Crystal, Symmetry, System, Theory, Result
tetragonal GaInHf2, P4/mmm, -, MS2, average DOS within approximately ±0.2 eV of the Fermi level 0.650 states/eV per atom
monoclinic PdMnSr4O6, C2/m, -, r²SCAN, ρ_calc 5.658 g/cm^3; mean nearest-neighbor separation 2.149 angstrom; a 5.291 angstrom; cell parameter along the b axis 12.82 angstrom; c lattice constant 5.292 angstrom; conventional unit-cell parameter β 96.47 deg
rhombohedral Zn2Cd2S3Te, R3m, -1% biaxial strain in the (0001) plane, GGA-PBEsol, strain energy Es 1.495 meV atom⁻¹; mean biaxial stress (tension positive) -1.016 GPa
CsCo2P2, I4/mmm, "+1.6% uniaxial strain along [001], other dimensions held", r²SCAN, mean nearest-neighbor separation 2.472 angstrom; shortest P–neighbor distance in the first coordination shell 2.185 angstrom; longest P bond length in the first coordination shell 2.185 angstrom